Calculated properties

| Compound | Space group | Case | Functional | Remark | Result |
|---|---|---|---|---|---|
| OH- and NH-terminated β-Si3N4(0001) (6.0 OH/nm², 6.0 NH/nm²) | - | reaction MoO2Br2 → MoO2Br2(HO)* (in which the surface's Si-O bond parts, with what it took from the surface in brackets), 1.50 nm² supercell, gas pressure 10 Pa | transition-state theory on HSE06-D3(BJ)//r²SCAN+rVV10 | r2SCAN+rVV10 missed its lab check on sticking probabilities; the slab has a lower form; with estimated vibrations | log10 k_fwd (k_fwd in s⁻¹, adsorbed reactant) at 250 °C -1.4 |
| rutile (001) TiO2/GeO2 SL | - | single-domain C2/m phase at 0 K, repeating sequence of 7 and 1 cation layers, strain clamped at the stress-free state, undistorted rutile axes with a ≤ b | r²SCAN+rVV10 with PBEsol's Born charges and ε∞ | this method missed its lab check; undoped rutile TiO2 comes out much too soft | finite-field dielectric constant along the stacking direction between ±1 MV/cm 148; change in cross-plane polarization from 0 to 1 MV/cm 13.06 μC/cm2; energy stored per unit volume at 1 MV/cm along the layer normal 6.20 J/cm³ |
| H2 adsorbed on Ru(0001) precovered with 2.5 chd per nm² | - | 1.59 nm² cell, chd: 1,3-cyclohexadiene | RPBE//rev-vdW-DF2 | the same calculation in rev-vdW-DF2 missed its lab check on clean surfaces; an adsorbed state may be short-lived | chemisorption or physisorption energy (negative if bound) 0.00 eV |
| interstitial H in a-InGaZnO4 at a reduced density of 4.75 g/cm³ | - | Zn–H–In bridge in charge state 0, Zn–H 1.65 Å, H–In 2.08 Å, min. H···O separation 2.48 Å | DFT-r2SCAN | a learned potential made the glass | H Bader charge -0.25 e |
| a-HfO2 with an OH site density of 6.7 sites/nm² | - | reaction Hf(NMe2)4 → HfC8H24N4(H)* (in which the surface's O-H bond parts, with what it took from the surface in brackets; Hf(NMe2)4 = tetrakis(dimethylamido)hafnium) at a full inhibitor layer of (dimethylamino)trimethylsilane (bound by SiMe3(NMe2) + H* → SiC3H9* + C2H7N; 2.5 per nm²), cell footprint 1.19 nm² | ωB97M-V//r²SCAN+rVV10 | not checked against measurements; one patch of a glass that a learned potential made | ETS relative to the separated reactants -0.60 eV; ΔE‡ (from the adsorbed state) 0.50 eV; transition-state energy difference between the inhibited and uninhibited surfaces (inhibited − uninhibited, each at its best site) 2.04 eV |
| rutile (110) TiO2/SiO2 SL | - | 2 and 1 cation planes in turn, stress-free, space group Cmcm, the ideal rutile cell's axes a ≤ b, single domain at 0 K and fixed strain | r²SCAN+rVV10 with PBEsol's Born charges and ε∞ | this method missed its lab check; functionals give different space groups; one mode may be slightly unstable; undoped rutile TiO2 comes out much too soft | lowest principal static dielectric constant 34.0; intermediate principal value of the static permittivity tensor 51.0; maximum principal static relative permittivity 150 |
| Re_Ti in a-TiN | - | avg. over sites | RPBE on r²SCAN geometries | not checked against measurements; a learned potential made the glass; sites were chosen for an easy hop of the host's atom | E_bind to an adjacent Ti vacancy (> 0 for attraction) 0.02 eV; barrier to jump into a neighbouring Ti vacancy 1.39 eV; excess activation energy of vacancy-mediated hopping over Ti's own (hop barrier difference less vacancy binding) 0.39 eV |
| bare α-Al2O3(0001) | - | surface Al atom (bonded to 3 O, and to Cl of the adsorbate; 0.5 Å above the adsorbate-free surface's top heavy atom) beside reacted SiCl4 (split into Cl3Si (on Al and O) and Cl (on Al)), coverage 0.73 per nm² | r²SCAN on r²SCAN+rVV10 geometries | other products may be lower | ground-state Bader charge of Al 2.47 e; Al Bader charge (core-hole state, incl. hole charge) 2.89 e |
| diamond cubic Si | Fd-3m | Zn on Si's site next to Zn on Si's site, charge 0, spin 1, about D3d symmetry, nucleus: Si with 4 Si at 2.36 Å, 3.83 Å from the atom with the most spin, mean of 6 alike | DFT-HSE06 | the ground state is unsure; probably depends on the cell's size | N↑ − N↓ in the atom's Voronoi cell 0.015 electrons; PAW-sphere s spin population of the atom 0.001 electrons; integrated p spin density inside the atomic PAW sphere 0.007 electrons |
| the gas-phase ligand exchange TaF5 + AlCl3 → TaClF4 + AlCl2F | - | - | PW6B95-D3(BJ)//ωB97X-D3(BJ) | not checked against measurements | 298 K reaction enthalpy 4.5 kJ/mol |
| CN on Mo(110) | - | 1.12 nm² of surface per periodic cell | r²SCAN+rVV10//rev-vdW-DF2 | - | ΔEf per adsorbate at θ = 6.2 nm⁻² (ref. CH4(g), NH3(g), H2(g)) 0.85 eV; ΔEf per adsorbate at θ = 7.1 nm⁻² (ref. CH4(g), NH3(g), H2(g)) 0.91 eV |
| dehydrated a-SiO2 (1.4 free OH nm⁻², strained and exposed Si) | - | reaction B2H6 → B2H5* + H* (in which further bonds part too, opening one of the surface's Si-O bonds), 1.45 nm² supercell, gas pressure 10 Pa | transition-state theory on HSE06-D3(BJ)//r²SCAN+rVV10 | r2SCAN+rVV10 missed its lab check on sticking probabilities; one patch of a glass that a learned potential made; the slab has a lower form | Arrhenius activation energy of the reaction from the adsorbed state at 250 °C 0.58 eV; log10 k_fwd (k_fwd in s⁻¹, adsorbed reactant) at 250 °C 5.6; log10 of the site-normalized forward reaction rate in s⁻¹ at 250 °C, treating the reaction as irreversible -0.9 |